Q: What does r²SCAN+U give for 2H-CsNiF3?
A: The magnetisation is 0.27 T.
As measured, CsNiF3 (phase not stated) has a saturation moment per atom of 0.12 μB (4.2 K, not the form ordering near 2.7 K).

Task: estimate the r2SCAN result for Ba2Pt3SbO12 (space group #166).
Answer: magnetisation 0.14 T and spin polarisation at Fermi level -99 %

Task: estimate the r2SCAN result for EuCu9Sn4 (space group #140).
Answer: magnetisation 0.36 T and spin polarisation at Fermi level 17 %

Q: What does r2SCAN give for Ce2CuMnS5 (space group Cmc21)?
A: The magnetisation is 0.39 T and the spin polarisation at Fermi level is 97 %.

Q: What does r2SCAN give for Sr8MgIn2 (space group #71)?
A: The magnetisation is 0.017 T and the spin polarisation at Fermi level is 9 %.

Task: estimate the r²SCAN+U result for BiGaCrO5 (space group #15).
Answer: magnetisation 0.24 T and spin polarisation at Fermi level 100 %

Task: estimate the r2SCAN result for SrLa2Pd (space group Cmcm).
Answer: magnetisation 0.064 T and spin polarisation at Fermi level -28 %

Task: estimate the r2SCAN result for Ba2BiMgO6 (space group #225).
Answer: magnetisation 0.080 T and spin polarisation at Fermi level -100 %

Task: estimate the r²SCAN+rVV10 result for YZrSb (space group #129).
Answer: magnetisation 0.079 T and spin polarisation at Fermi level -24 %

Task: estimate the r2SCAN result for Fe5Rh3 (space group #229).
Answer: magnetisation 2.06 T and spin polarisation at Fermi level -43 %

Task: estimate the r2SCAN result for Na3Pd5F12 (space group #12).
Answer: magnetisation 0.12 T and spin polarisation at Fermi level -100 %

Task: estimate the r2SCAN result for WFeCo (space group #74).
Answer: magnetisation 1.25 T and spin polarisation at Fermi level -7 %

Task: estimate the r2SCAN result for Yb2AmTaO6 (space group #14).
Answer: magnetisation 0.51 T and spin polarisation at Fermi level 100 %

Q: What does r²SCAN+U give for Ca2CoAlO5 (space group #1)?
A: The magnetisation is 0.33 T.

Task: estimate the r2SCAN result for MgZr3Rh2 (space group #99).
Answer: magnetisation 0.10 T and spin polarisation at Fermi level 2 %

Task: estimate the r2SCAN result for Cs2KAm2Si4O14 (space group #65).
Answer: magnetisation 0.28 T and spin polarisation at Fermi level 100 %

Q: What does r2SCAN give for Li2BiNpSe4 (space group #10)?
A: The magnetisation is 0.24 T.

Task: estimate the r2SCAN result for Ti4WCo3 (space group P4/mmm).
Answer: magnetisation 0.22 T and spin polarisation at Fermi level 37 %

Task: estimate the r²SCAN+U result for BiFeIrO6 (space group #163).
Answer: magnetisation 0.11 T and spin polarisation at Fermi level -97 %

Task: estimate the r2SCAN result for CaNbRu (space group #129).
Answer: magnetisation 0.067 T and spin polarisation at Fermi level -3 %

Task: estimate the r2SCAN result for ZrTi5Rh6 (space group #65).
Answer: magnetisation 0.13 T and spin polarisation at Fermi level -23 %

Task: estimate the r2SCAN result for Sc6CoRh2 (space group Fmmm).
Answer: magnetisation 0.21 T and spin polarisation at Fermi level 78 %

Q: What does r2SCAN give for Cs2EuF6 (space group #164)?
A: The magnetisation is 0.32 T.

Task: estimate the r²SCAN+U result for Ba2Mn2O5 (space group #74).
Answer: magnetisation 0.70 T and spin polarisation at Fermi level 100 %

Q: What does r2SCAN give for V3Mo3Al2 (space group #155)?
A: The magnetisation is 0.11 T and the spin polarisation at Fermi level is -42 %.

Q: What does r2SCAN give for Cr2MnAl (space group #99)?
A: The magnetisation is 0.66 T and the spin polarisation at Fermi level is -53 %.

Q: What does r²SCAN+rVV10 give for Ba4BiTe3 (space group Pm-3m)?
A: The magnetisation is 0.032 T and the spin polarisation at Fermi level is -67 %.

Q: What does r²SCAN+rVV10 give for CsNpSe3 (space group #221)?
A: The magnetisation is 0.14 T and the spin polarisation at Fermi level is 100 %.

Q: What does r2SCAN give for Mn2NiPt5 (space group #55)?
A: The magnetisation is 1.02 T and the spin polarisation at Fermi level is 1 %.

Task: estimate the r2SCAN result for MoFe2Ni (space group P4/mmm).
Answer: magnetisation 0.53 T and spin polarisation at Fermi level -20 %

Task: estimate the r2SCAN result for NiPt2Zn (space group #139).
Answer: magnetisation 0.29 T and spin polarisation at Fermi level -57 %

Task: estimate the r2SCAN result for Y4PdIn (space group #216).
Answer: magnetisation 0.043 T and spin polarisation at Fermi level 26 %